{"compound": "unmodified aluminum (111)", "system": "ordered monolayer of the carboxylic acid C19H38O2 (R-COOH → RCOO* + ½ H2, R = octadecyl)", "method": "rev-vdW-DF2", "remark": "not checked against measurements; a thicker slab binds a little more weakly; a small difference, which magnifies errors", "ΔE_rxn per additional molecule for a coverage change from 3.63 to 4.15 nm⁻² (exothermic if negative) [eV]": -3.8, "ΔE_rxn per additional molecule for a coverage change from 4.15 to 4.84 nm⁻² (exothermic if negative) [eV]": -2.5}
{"compound": "bare RuAl(110) surface", "system": "ordered monolayer of the phosphonic acid C6H7O3P (R-PO(OH)2 → RPO3H* + ½ H2, R = phenyl)", "method": "r2SCAN+rVV10 on rev-vdW-DF2 geometries", "remark": "not checked against measurements; r2SCAN+rVV10's magnetism here may be an artefact; a small difference, which magnifies errors; at one density or more, a ring has leant over, and binds through its carbons", "ΔE_rxn per additional molecule for a coverage change from 3.19 to 3.99 nm⁻² (exothermic if negative) [eV]": -1.4}
{"compound": "bare NiAl(110) surface", "system": "ordered monolayer of the thiol C7H8S (R-SH → RS* + ½ H2, R = benzyl)", "method": "r2SCAN+rVV10 on rev-vdW-DF2 geometries", "remark": "not checked against measurements; a small difference, which magnifies errors", "ΔE_rxn per additional molecule for a coverage change from 3.46 to 4.33 nm⁻² (exothermic if negative) [eV]": -1.9}
{"compound": "unmodified tungsten (110)", "system": "ordered monolayer of the carboxylic acid C11H5F17O2 (R-COOH → RCOO* + ½ H2, R = 1H,1H,2H,2H-perfluorodecyl)", "method": "BEEF-vdW on rev-vdW-DF2 geometries", "remark": "not checked against measurements; a small difference, which magnifies errors; at one density or more, a carboxylate has bent over, and binds through its carbon too", "ΔE_rxn per additional molecule for a coverage change from 2.36 to 2.83 nm⁻² (exothermic if negative) [eV]": -2.6, "ΔE_rxn per additional molecule for a coverage change from 2.83 to 3.54 nm⁻² (exothermic if negative) [eV]": -3.1}
{"compound": "uncoated rutile-phase TiO₂(110)", "system": "ordered monolayer of the carboxylic acid C7HF5O2 (R-COOH → RCOO* + H*, R = pentafluorophenyl, H* on a surface anion)", "method": "optB88-vdW on rev-vdW-DF2 geometries", "remark": "not checked against measurements; sensitive to the slab's thickness; a small difference, which magnifies errors", "ΔE_rxn per additional molecule for a coverage change from 2.09 to 2.61 nm⁻² (exothermic if negative) [eV]": -2.1, "ΔE_rxn per additional molecule for a coverage change from 2.61 to 3.49 nm⁻² (exothermic if negative) [eV]": -2.2}